Calculated properties

- substrate-free Hf<sub>0.5</sub>Zr<sub>0.5</sub>O<sub>2</sub> film 5 cation layers thick, cut parallel to the (111) plane of the non-polar Pbcn crystal, hkl relative to a 4.9 Å × 5.7 Å × 5.2 Å cell, alternating Hf and Zr cation planes, unpassivated: r2SCAN+rVV10 (remark: not checked against measurements) energy of the parent bulk crystal relative to the bulk monoclinic (P21/c) phase 131.9 meV per cation
- T-phase (P42/nmc) HfO<sub>2</sub> (100) film with 8 layers of metal ions and vacuum on both sides, indexed with a = 3.6 Å, b = 3.6 Å, c = 5.2 Å, coverage of 1 NH<sub>3</sub> per 37 Å² on each surface: one-shot HSE06 on r2SCAN+rVV10 orbitals and geometries (remark: not checked against measurements) energy of the parent bulk crystal relative to the bulk monoclinic (P21/c) phase 155.5 meV per cation
- a free-standing (112) film of 8 cation layers cut from tetragonal (P42/nmc) ZrO2, indexed on a 3.6 × 3.6 × 5.2 Å cell, with 3 NH3 taken up on each face per 37 Å² cell: LDA on r2SCAN+rVV10 geometries (remark: not checked against measurements) energy of the parent bulk crystal relative to the bulk monoclinic (P21/c) phase 54.7 meV per cation